{"compound": "ordered Cd0.125Hg0.25Zn0.625Se", "space_group": "Pm", "method": "DFT (PBE)", "hole effective mass mh* harmonically averaged over directions [mₑ]": 0.203}
{"compound": "ordered Cd0.25Mg0.25Zn0.5Se", "space_group": "P-42m", "system": "biaxially strained by +1.6% in the (110) plane", "method": "DFT (PBEsol)", "hole effective mass mh* harmonically averaged over directions [mₑ]": 0.247}